DFT results

r²SCAN+SOC gives ThSi2-type YSi2 a N(E) within ~0.4 eV of EF of 0.409 states/eV per atom.
PET-OMat-S (machine-learned potential) predicts that a neutral Ga-on-As antisite in GaAl3P3As (space group Amm2) (32-atom cell, from the pure elements) has a formation energy of 2.6 eV.